[GGA-PBEsol] PbSn (space group F222), biaxially strained by +1% in the (100) plane: a = 3.189 angstrom, length of lattice vector b = 8.535 angstrom, unit cell dimension c = 43.42 angstrom, volumetric mass density = 9.158 g/cm3, average nearest-neighbor distance ⟨dNN⟩ = 3.115 angstrom, shortest bond length from Pb to its first coordination sphere = 3.128 angstrom